{"formula": "Cs2S2O6", "sg": "P63mc", "xc": "r2SCAN", "remark": "signs depend on the cell's orientation", "piezoelectric constant d15 [pC/N]": 0.2, "piezoelectric constant d31 [pC/N]": -1.5, "piezoelectric constant d33 [pC/N]": 24.2}
{"formula": "Mn(IO3)2 (manganese(II) iodate)", "sg": "P21", "xc": "r2SCAN and HSE06", "remark": "signs depend on the cell's orientation", "piezoelectric constant d14 [pC/N]": 3.1, "piezoelectric constant d16 [pC/N]": 38.4, "piezoelectric constant d21 [pC/N]": -2.8, "piezoelectric constant d22 [pC/N]": 47.7, "piezoelectric constant d23 [pC/N]": -5.3, "piezoelectric constant d25 [pC/N]": 2.0}